Computed values

| formula | space group | system | functional | remark | result |
|---|---|---|---|---|---|
| TaRe2 | I4/mmm | - | GGA-PBEsol | - | V/N 16 A^3/atom |
| GaIn2PSb2 | I-4m2, tetragonal | uniaxial [001] strain of +1% | GGA-PBEsol | - | E(ε) − E(0) 0.460 meV atom⁻¹; uniaxial tensile stress (negative in compression) 0.513 GPa |
| Sn2Sr2As3Cl3 | Cm, monoclinic | - | GGA-PBE | - | V/N 29 A^3/atom |
| Cr2NbHf2N5 | R3m, rhombohedral | ε_biax = -1% in the (0001) plane | MACE-MPA-0 (machine-learned potential) | - | E(ε) − E(0) 2.616 meV atom⁻¹; avg. in-plane stress (+ = tension) -4.058 GPa |
| Ag | I4/mmm, tetragonal | - | EAM (force field) | - | E − E_fcc 36.31 meV atom⁻¹ |
| Ag3Co | R-3m, rhombohedral | - | MACE-MPA-0 (machine-learned potential) | - | elastic constant C44 23.22 GPa; ν_VRH 0.355; polycrystalline P-wave velocity 3.817 km/s; polycrystalline transverse sound velocity 1.811 km/s; Debye temperature from elastic constants 238.8 K |
| TaNbGa6 | P4/mmm | - | PET-OMat-S (machine-learned potential) | - | elastic constant C44 70.42 GPa; ν_VRH 0.243; polycrystalline P-wave velocity 5.061 km/s; polycrystalline transverse sound velocity 2.947 km/s; Debye temperature from elastic constants 385.8 K |
| NaCl-type CsCl | - | - | GGA-PBEsol | doubtful | hole eff. mass (directional harmonic avg.) 1.792 mₑ |